Formula & Symmetry & Case & Functional & Remark & Result \\
\hline
Ti9VSi6 & P312 & neutral vanadium self-interstitial, pure-element reservoirs, 32-atom supercell & BLYP & doubtful: it includes the strain energy of another functional's geometry & defect formation energy 3.08 eV \\
HfPtGa6 & R-3m & - & mBEEF & - & density of states N(E) averaged over approximately E_F ± 0.4 eV 0.283 states/eV per atom \\
Hf2Zr2NbN5 & C2 & - & rev-vdW-DF2 & - & density of states N(E) averaged over approximately E_F ± 0.4 eV 0.351 states/eV per atom \\
NaFeO6I & P312 & - & PBEsol & without LO-TO splitting & highest optical phonon frequency at Γ 679 cm^-1 \\